DFT results

Compound, System, Functional, Remark, Result
amorphous SiO2 on amorphous InGaZnO4 (model 2), "O atom (bonded to 1 Si at 1.61 Å, 1 Zn at 1.97 Å and 1 In at 2.37 Å; 5.7 Å from the defect's centre; 0.1 Å into the amorphous SiO2 from the interface) at an O vacancy with added H (charge +1; 1.0 Å into the amorphous InGaZnO4 from the interface) in a stack", r2SCAN ΔSCF on HSE06 geometries, atoms' shifts narrowly missed their lab check; one small model of the interface; includes a wider rearrangement of the stack, O 1s binding energy shift with respect to the same atom without the defect 0.16 eV
amorphous In-Ga-Zn oxide (In:Ga:Zn = 1:4:1), "O atom (of a hydroxyl; neighbours Ga at 1.91 Å (which has 4 O), Zn at 2.19 Å (4 O), In at 2.37 Å (6 O); H at 0.989 Å; 0.99 Å from the defect) at interstitial H (charge +1; as a hydroxyl; nearest metals Ga at 2.3 Å, Zn at 2.3 Å, Ga at 2.4 Å, Ga at 2.5 Å and In at 2.8 Å)", HSE06 ΔSCF on r2SCAN geometries, "a learned potential made the glass; without the cell's charged background, about 0.2 eV higher per unit of positive charge", core-electron binding energy shift ΔCEBE of O 1s from the O mean in the defect-free film 1.45 eV
bare Co(0001), "O atom (in C11H10Co2O5; bonded to C; O-C 1.18 Å) of the adsorbed product of the step CCTBA → CO* + C11H10Co2O5* (CCTBA dissociates at its Co-C bond), coverage 1.19 per nm²", PBEsol ΔSCF on r2SCAN+rVV10 geometries, not checked against measurements; the product may have lower forms, "ΔE_B(O 1s) + Φ(adsorbate-free surface), relative to gaseous Co2(CO)6(HC≡CtBu), O bonded to C -3.16 eV"
α-cristobalite SiO2(101) with 4.9 single silanols per nm², "O atom (in a molecule with no bond to the surface; bonded to B and C; accepting an H bond from O; one of 3 alike) of intact adsorbed B(OEt)3, coverage 0.61 per nm²", r2SCAN ΔSCF on r2SCAN+rVV10 geometries, not checked against measurements, core-level O 1s binding-energy shift (relative to O bonded to B and C in gaseous B(OEt)3) 0.87 eV; initial-state part of the O 1s shift (relative to O bonded to B and C in gaseous B(OEt)3) 1.58 eV; final-state (screening) part of the O 1s shift (relative to O bonded to B and C in gaseous B(OEt)3) -0.71 eV
non-crystalline In–Ga–Zn oxide with [In]:[Ga]:[Zn] = 3:1:1, "O atom (neighbours Zn at 1.88 Å (which has 4 O), In at 2.10 Å (5 O), In at 2.14 Å (6 O); 2.38 Å from the defect) at an O vacancy with one H 3.4 Å away (charge -1; as H on metal; the missing O was bonded to 2 In, 1 Ga and 1 Zn; the metals nearest to the vacant site are In at 1.9 Å, In at 1.9 Å, In at 2.5 Å, Zn at 2.5 Å and Ga at 3.3 Å)", HSE06 ΔSCF on r2SCAN geometries, "not checked against measurements; a learned potential made the glass; metals trap two of the electrons, and in HSE06 such forms are almost never as stable as charge +1; without the cell's charged background, about 0.2 eV higher per unit of positive charge", core-electron binding energy shift ΔCEBE of O 1s from the O mean in the defect-free film -1.56 eV
SiO2 on 4H-SiC(1-100), O atom (bonded to 1 C at 1.43 Å and 2 Si at 1.76 to 1.78 Å; 2.0 Å from the defect's centre; 0.7 Å into the amorphous SiO2 from the interface) at a Si dangling bond (backed by three C) with added H (charge +1; spin moment 1 μB; 0.5 Å into the amorphous SiO2 from the interface) in a stack, HSE06 ΔSCF, atoms' shifts narrowly missed their lab check; one small model of the interface; the mean of any spin-split line; the defect has rebonded away from its first site, O 1s CLS vs. mean BE inside defect-free a-SiO2 2.86 eV
non-crystalline HfO2 layer over a non-crystalline InGaZnO4 underlayer, O atom (bonded to 1 Ga at 1.85 Å and 2 In at 2.12 to 2.20 Å; 4.6 Å from the defect's centre; 4.6 Å into the amorphous InGaZnO4 from the interface) at an O vacancy (charge 0; 0.9 Å into the amorphous InGaZnO4 from the interface) in a stack, HSE06 ΔSCF, atoms' shifts narrowly missed their lab check; one small model of the interface, O 1s CLS vs. mean BE inside defect-free a-InGaZnO4 -0.08 eV
"gallium zinc oxide (amorphous, 2 Ga per 1 Zn)", "O atom (of a hydroxyl; neighbours Ga at 1.87 Å (which has 5 O), Ga at 1.98 Å (5 O); H at 0.980 Å; 0.98 Å from the defect) at interstitial H (charge +1; as a hydroxyl; nearest metals Ga at 2.4 Å, Zn at 2.5 Å, Ga at 2.6 Å, Ga at 3.0 Å and Ga at 3.1 Å)", r2SCAN ΔSCF, "a learned potential made the glass; without the cell's charged background, about 0.2 eV higher per unit of positive charge", core-electron binding energy shift ΔCEBE of O 1s from the O mean in the defect-free film 1.37 eV